Computed values

layered hexagonal (held flat) Zn0.67Mg0.33O with Ca on 8.33% of the cation sites (stress-free, one quasi-random Zn28Mg16Ca4O48 cell) was studied in r2SCAN+rVV10, where its average Bader charge of Zn equals 1.29 e, its average Bader charge of Mg equals 1.74 e, its average Bader charge of Ca equals 1.50 e and its average Bader charge of O equals -1.46 e.
cubic rocksalt (B1) ZnO doped with gallium on 12.5% of the cation sites, charge-balanced by vacancies on 6.25% of the cation sites (σ = 0, single SQS configuration, Zn39Ga6O48) was studied in r2SCAN+rVV10, where its average Bader charge of Zn equals 1.34 e, its average Bader charge of Ga equals 1.97 e and its average Bader charge of O equals -1.33 e.
tetragonal (P42/nmc) ZrO2 with Zn on 3.12% of the cation sites and W on 3.12% of the cation sites (stress-free, one quasi-random Zr30ZnWO64 cell) was studied in r2SCAN+rVV10, where its average Bader charge of Zn equals 1.40 e.
zinc blende Zn0.67Mg0.33O with Ti on 4.17% of the cation sites and compensating vacancies on 4.17% of the cation sites (stress-free, one quasi-random Zn28Mg16Ti2O48 cell) was studied in r2SCAN+rVV10, where its average Bader charge of Zn equals 1.27 e, its average Bader charge of Mg equals 1.73 e, its average Bader charge of Ti equals 2.22 e and its average Bader charge of O equals -1.41 e.